| formula | symmetry | case | experimental value | theory | remark | surface energy [J/m2] |
|---|---|---|---|---|---|---|
| Ga₂AlAs₃ | P31m | (101̄0) facet, 18.0 Å film | - | GAM | doubtful: it includes the strain energy of another functional's geometry | 0.5 |
| Rb₂PtTe₂ | Immm | (100) facet, 6.0 Å film | - | BEEF-vdW | doubtful: it includes the strain energy of another functional's geometry | 0.6 |
| MgPd2As | Pnma | (001) surface, 11.2 Å film | - | DFT (PBEsol) | - | 1.1 |
| Hf₅Zn | Cmmm | (010) facet, 6.5 Å film | - | r2SCAN+SOC | doubtful: it includes the strain energy of another functional's geometry | 2.2 |
| Cd5S3SeTe | Imm2 | (100) surface, 8.5 Å film | - | MACE-MPA-0+D3(BJ) (machine-learned potential) | - | 0.4 |
| Mg₂Rh | P6̄2m | (101̄0) facet, 12.9 Å film | - | PET-OMat-S (machine-learned potential) | - | 1.1 |
| Ta₂Mo₂CN | P3̄m1 | (112̄0) facet, 9.3 Å film | - | MACE-MPA-0 (machine-learned potential) | - | 2.5 |
| V | Im3̄m | (001) facet, 7.4 Å film | V (bcc, Im-3m): mean surface energy 2.5 J/m² | PET-OMat-S (machine-learned potential) | - | 2.4 |